Within detailed balance with unit sticking on rev-vdW-DF2, cyclo[C(CHCH2)CHCHCHCHCH](ads) on Mo(321) (remark: this method missed its lab check on binding energies) is found to have a log10 of the rate constant for desorption in s⁻¹ at 200 °C of -22.8, a log10 of the rate constant for desorption in s⁻¹ at 300 °C of -15.4 and a log10 of the rate constant for desorption in s⁻¹ at 400 °C of -10.2.
CH2NH surface species on a NiSi2(111) slab with silicon termination was studied in detailed balance with unit sticking on rev-vdW-DF2 (remark: this method missed its lab check on binding energies), where its log10 of the rate constant for desorption in s⁻¹ at 200 °C equals 3.0, its log10 of the rate constant for desorption in s⁻¹ at 300 °C equals 5.5 and its log10 of the rate constant for desorption in s⁻¹ at 400 °C equals 7.2.
cyclo[C(CH2)CHCHCHCH](ads) on Rh(211) was studied in detailed balance with unit sticking on RPBE//rev-vdW-DF2 (remark: the same calculation in rev-vdW-DF2 missed its lab check on binding energies), where its log10 of the rate constant for desorption in s⁻¹ at 200 °C equals -3.1, its log10 of the rate constant for desorption in s⁻¹ at 300 °C equals 0.6 and its log10 of the rate constant for desorption in s⁻¹ at 400 °C equals 3.2.
surface-bound cyclohexa-1,3-diene on the (0001) facet of Ru (chd: 1,3-cyclohexadiene) was studied in detailed balance with unit sticking on r2SCAN+rVV10//rev-vdW-DF2 (remark: the same calculation in rev-vdW-DF2 missed its lab check on binding energies), where its log10 of the rate constant for desorption in s⁻¹ at 200 °C equals -12.8, its log10 of the rate constant for desorption in s⁻¹ at 300 °C equals -7.4 and its log10 of the rate constant for desorption in s⁻¹ at 400 °C equals -3.7.
the Al(N(CH3)2)2Cl surface species on the (Al,Ni)-terminated NiAl(110) facet was studied in detailed balance with unit sticking on r2SCAN+rVV10//rev-vdW-DF2 (remark: the same calculation in rev-vdW-DF2 missed its lab check on binding energies), where its log10 of the rate constant for desorption in s⁻¹ at 200 °C equals -9.9, its log10 of the rate constant for desorption in s⁻¹ at 300 °C equals -4.7 and its log10 of the rate constant for desorption in s⁻¹ at 400 °C equals -1.2.
Mo(N(CH3)2)4 adsorbed on Mo/N-terminated β-Mo2N(001) was studied in detailed balance with unit sticking on rev-vdW-DF2 (remark: this method missed its lab check on binding energies), where its log10 of the rate constant for desorption in s⁻¹ at 200 °C equals -19.6, its log10 of the rate constant for desorption in s⁻¹ at 300 °C equals -12.2 and its log10 of the rate constant for desorption in s⁻¹ at 400 °C equals -7.1.
AlH2(CH2CHCH2) adsorbed on the Al/Co-terminated CoAl(110) surface was studied in detailed balance with unit sticking on r2SCAN+rVV10//rev-vdW-DF2 (remark: the same calculation in rev-vdW-DF2 missed its lab check on binding energies; some starts fell apart, so it may be short-lived; the slab's lower magnetic state isn't used), where its log10 of the rate constant for desorption in s⁻¹ at 200 °C equals -25.8, its log10 of the rate constant for desorption in s⁻¹ at 300 °C equals -18.4 and its log10 of the rate constant for desorption in s⁻¹ at 400 °C equals -13.3.
Within detailed balance with unit sticking on r2SCAN+rVV10//rev-vdW-DF2, Nb(N(CH3)2)5(ads) on NbSi2(10-12) (Si termination) (remark: the same calculation in rev-vdW-DF2 missed its lab check on binding energies) is found to have a log10 of the rate constant for desorption in s⁻¹ at 200 °C of 8.4, a log10 of the rate constant for desorption in s⁻¹ at 300 °C of 10.1 and a log10 of the rate constant for desorption in s⁻¹ at 400 °C of 11.3.
MoO2Br2 adsorbed on the Si-terminated (112) surface of tetragonal MoSi2 was studied in detailed balance with unit sticking on rev-vdW-DF2 (remark: this method missed its lab check on binding energies; some starts fell apart, so it may be short-lived), where its log10 of the rate constant for desorption in s⁻¹ at 200 °C equals -13.5, its log10 of the rate constant for desorption in s⁻¹ at 300 °C equals -8.0 and its log10 of the rate constant for desorption in s⁻¹ at 400 °C equals -4.2.
SiH2Br2 on the (110) surface of tungsten was studied in detailed balance with unit sticking on rev-vdW-DF2 (remark: this method missed its lab check on binding energies; some starts fell apart, so it may be short-lived), where its log10 of the rate constant for desorption in s⁻¹ at 200 °C equals -13.4, its log10 of the rate constant for desorption in s⁻¹ at 300 °C equals -8.1 and its log10 of the rate constant for desorption in s⁻¹ at 400 °C equals -4.5.
CH3CH2CH3 on the silicon-terminated (021) surface of C49-phase TiSi2 (lattice parameters a < c < b) was studied in detailed balance with unit sticking on r2SCAN+rVV10//rev-vdW-DF2 (remark: the same calculation in rev-vdW-DF2 missed its lab check on binding energies), where its log10 of the rate constant for desorption in s⁻¹ at 200 °C equals 12.4, its log10 of the rate constant for desorption in s⁻¹ at 300 °C equals 12.7 and its log10 of the rate constant for desorption in s⁻¹ at 400 °C equals 12.9.
Within detailed balance with unit sticking on RPBE//rev-vdW-DF2, Al(N(CH3)2)F2 on the Al/Ir-terminated IrAl(110) surface (remark: the same calculation in rev-vdW-DF2 missed its lab check on binding energies) is found to have a log10 of the rate constant for desorption in s⁻¹ at 200 °C of 3.7, a log10 of the rate constant for desorption in s⁻¹ at 300 °C of 6.3 and a log10 of the rate constant for desorption in s⁻¹ at 400 °C of 8.0.